Computed values

## calcium peroxide (space group Immm)
DFT (r2SCAN) results
remark: without LO-TO splitting
highest-frequency Γ mode without LO–TO splitting: 903 cm⁻¹

## RbK₃Na₄S₄ (space group I4mm), +5.4% [100]/[001] shear strain
DFT (r2SCAN) results
remark: without LO-TO splitting
highest-frequency Γ mode without LO–TO splitting: 245 cm⁻¹

## Mg3Mn3Se4Te2 (space group P3m1), on the lattice of Mg3Zn3Se4Te2
PET-OMat-S (machine-learned potential) results
remark: without LO-TO splitting
highest-frequency Γ mode without LO–TO splitting: 297 cm⁻¹

## TaMoRu₃Rh₃ (space group P6̄m2)
PET-OMAD-S (machine-learned potential) results
remark: without LO-TO splitting
highest-frequency Γ mode without LO–TO splitting: 254 cm⁻¹